Q: What does PET-MAD-S 1.6+D3(BJ) (machine-learned potential) give for pyrite-type TiO₂?
A: The Voigt–Reuss–Hill shear modulus is 117.3 GPa, the modulus of elasticity (Hill average) is 307.2 GPa, the elastic constant C11 is 463.1 GPa, the elastic constant C12 is 170.6 GPa, the elastic constant C44 is 101.2 GPa and the Poisson's ratio (Hill) is 0.309.
In experiments on TiO2 (P42/mnm), the Poisson's ratio is 0.28 (296 K, purity 99.6%, sample density 4.01 g/cm3). In experiments on TiO2 (phase not stated), the Young's modulus is 285 GPa (ceramic). In experiments on TiO2 (rutile, P42/mnm), the shear modulus is 112.04 GPa (single crystal, 298 K, Hill average from single-crystal constants, ultrasonic pulse).

Task: estimate the MACE-MPA-0 (machine-learned potential) result for Bh-ordered CoPt.
Answer: Voigt–Reuss–Hill shear modulus 93.84 GPa, modulus of elasticity (Hill average) 248.0 GPa, elastic constant C11 390.4 GPa, elastic constant C12 191.2 GPa, elastic constant C13 142.4 GPa and elastic constant C33 357.2 GPa
Measurements on CoPt (phase not stated) find a Young's modulus of 196.13 GPa (tempered after quenching, partly ordered).

Q: What does PBE+D3(BJ) give for HfSSe in P3m1, trigonal?
A: The Voigt–Reuss–Hill shear modulus is 27.26 GPa, the modulus of elasticity (Hill average) is 66.04 GPa, the elastic constant C11 is 132.5 GPa, the elastic constant C12 is 25.57 GPa and the elastic constant C13 is 8.55 GPa.

Task: estimate the GFN1-xTB (tight binding) result for Al₅P₄As in I4̄m2, tetragonal.
Answer: Voigt–Reuss–Hill shear modulus 36.15 GPa, modulus of elasticity (Hill average) 92.36 GPa, elastic constant C11 125.2 GPa, elastic constant C12 28.80 GPa, elastic constant C13 53.37 GPa and elastic constant C33 100.7 GPa

Task: estimate the GGA-PBE result for Na₂Se in P6₃/mmc, hexagonal (under 0.5 GPa pressure).
Answer: Voigt–Reuss–Hill shear modulus 7.84 GPa, modulus of elasticity (Hill average) 21.45 GPa, elastic constant C11 46.54 GPa, elastic constant C12 41.13 GPa and elastic constant C13 14.37 GPa

Task: estimate the GGA-PBEsol result for Al₃NAsSb in P3m1, trigonal (remark: doubtful: the cell is unstable against strain in DFT).
Answer: Voigt–Reuss–Hill shear modulus 21.88 GPa, modulus of elasticity (Hill average) 59.21 GPa, elastic constant C11 80.86 GPa, elastic constant C12 49.91 GPa, elastic constant C13 50.84 GPa and elastic constant C33 171.4 GPa

Q: What does GGA-PBE give for Mg2SnGeO6 in R3?
A: The Voigt–Reuss–Hill shear modulus is 85.11 GPa, the modulus of elasticity (Hill average) is 215.9 GPa, the elastic constant C11 is 281.9 GPa, the elastic constant C12 is 113.4 GPa and the elastic constant C13 is 82.92 GPa.

Q: What does GGA-PBEsol give for Ge3N4 in I-43d?
A: The Voigt–Reuss–Hill shear modulus is 100.7 GPa, the modulus of elasticity (Hill average) is 256.7 GPa, the elastic constant C11 is 263.4 GPa, the elastic constant C12 is 153.2 GPa and the elastic constant C44 is 150.6 GPa.
As measured, Ge3N4 (γ, spinel, Fd-3m) has a shear modulus of 141 GPa (nanoindentation).

Task: estimate the PET-MAD-S 1.6 (machine-learned potential) result for PbCd₄S₅ in I4/mmm, tetragonal.
Answer: Voigt–Reuss–Hill shear modulus 32.85 GPa, modulus of elasticity (Hill average) 85.19 GPa, elastic constant C11 106.2 GPa, elastic constant C12 50.89 GPa, elastic constant C13 47.09 GPa and elastic constant C33 126.7 GPa

Q: What does PET-OMat-S (machine-learned potential) give for WCr₂B₃ in Amm2, orthorhombic?
A: The Voigt–Reuss–Hill shear modulus is 180.6 GPa and the modulus of elasticity (Hill average) is 447.9 GPa.

Q: What does rVV10 give for W₂SeTe₃ in P3m1, trigonal?
A: The Voigt–Reuss–Hill shear modulus is 30.11 GPa, the modulus of elasticity (Hill average) is 73.35 GPa, the elastic constant C11 is 133.9 GPa, the elastic constant C12 is 27.62 GPa and the elastic constant C13 is 14.22 GPa.

Q: What does PET-OMAD-S (machine-learned potential) give for TaWMoP₃ in P3m1, trigonal?
A: The Voigt–Reuss–Hill shear modulus is 116.3 GPa, the modulus of elasticity (Hill average) is 296.4 GPa, the elastic constant C11 is 296.9 GPa, the elastic constant C12 is 130.4 GPa, the elastic constant C13 is 185.9 GPa and the elastic constant C33 is 433.5 GPa.

Task: estimate the PET-MAD-S 1.6+D3(BJ) (machine-learned potential) result for MoAsBr in R3m, rhombohedral.
Answer: Voigt–Reuss–Hill shear modulus 26.13 GPa, modulus of elasticity (Hill average) 68.14 GPa, elastic constant C11 167.0 GPa, elastic constant C12 50.69 GPa, elastic constant C13 21.71 GPa and elastic constant C33 64.83 GPa

Task: estimate the PET-MAD-S 1.6 (machine-learned potential) result for SnSi₂ in Cm, monoclinic (in the GeSi₂ lattice).
Answer: Voigt–Reuss–Hill shear modulus 32.85 GPa and modulus of elasticity (Hill average) 90.98 GPa

Task: estimate the PET-OMat-S (machine-learned potential) result for Ca₆N₂PSb in P4/mmm, tetragonal.
Answer: Voigt–Reuss–Hill shear modulus 51.11 GPa, modulus of elasticity (Hill average) 118.6 GPa, elastic constant C11 131.3 GPa, elastic constant C12 22.65 GPa, elastic constant C13 21.08 GPa and elastic constant C33 131.6 GPa

Q: What does SevenNet-l3i5 (machine-learned potential) give for Fe₂Ni in Cmcm, orthorhombic?
A: The Voigt–Reuss–Hill shear modulus is 38.40 GPa, the modulus of elasticity (Hill average) is 108.0 GPa, the highest zone-center phonon frequency of the computed cell is 269.0 1/cm, the energy relative to the ordered I4/mmm structure is -44.69 meV atom⁻¹, the Poisson's ratio (Hill) is 0.406 and the isotropic aggregate VP is 5.457 km/s.